We ran rev-vdW-DF2 on the MoO(NH)(OH)Cl adsorbate on the mixed molybdenum/nitrogen termination of beta-Mo2N(001) and found that its net adsorbate charge (Bader partitioning of the electron density) is -1.44 e, its work function change upon adsorption at one adsorbate per 1.08 nm² is 0.08 eV and its ω_max of the adsorbate (harmonic) is 3620 cm-1.
When Si(OEt)4 adsorbed on bare Co(0001) (coverage 0.68 per nm², intact) is calculated with r2SCAN+rVV10, the Bader net charge on the adsorbed molecule or its fragments is -0.08 e, the adsorption-induced work function change is -1.74 eV and the modulus of the adsorbate's Hirshfeld-projected spin magnetic moment is 0.12 μ_B.